Computed values

Ti3Ta3Pt2 (Pmm2) | r2SCAN | average volume per atom: 16.5 Å³ per atom
orthorhombic LaIn6Bi (Cmmm) | r2SCAN | average atomic basin volume of lanthanum from Bader analysis: 24.6 Å^3 | average atomic basin volume of indium from Bader analysis: 27.8 Å^3 | average atomic basin volume of bismuth from Bader analysis: 32.3 Å^3
tetragonal LaSc2Rh (P4/mmm) | r2SCAN | theoretical electronic band gap: 0.00 eV
hexagonal BaAs (P-6m2) | r2SCAN+rVV10 shifted to the HSE06 gap | refractive index in the long-wavelength limit: 2.80 | high-frequency dielectric constant ε_∞: 7.81 | 589 nm refractive index: 3.12 | double refraction at long wavelengths: 0.694 | Δn at 589 nm: 0.802 | threshold energy for direct absorption of 1 per micrometer: 1.47 eV